We ran r2SCAN+D4 on 21R-SiC (under +6.75% shear between [1-100] and [0001]) and found that its calculated smallest direct gap is 3.117 eV. Experimentally, unstrained SiC (cubic, F-43m) has a smallest direct gap of 6.0 eV (300 K).

We ran MGGAC on Cs4Sr2Cl4IBr3 in Amm2, #38 (remark: doubtful) and found that its reflectance at 589 nm is 5.461 %, its refractive index at 589 nm is 1.610, its extinction coefficient at 589 nm is 0.000 and its extinction coefficient at 193 nm is 0.102.

When Ru2IrO6 in P-3m1, #164 (biaxial ε∥ = +1.6%, (0001) plane) is calculated with r2SCAN, the calculated band gap is 0.00 eV.

We ran GLLB-SC on PbH3Br in Cmc2_1, #36 and found that its hole mass (harmonic mean over directions) is 1.438 m_e.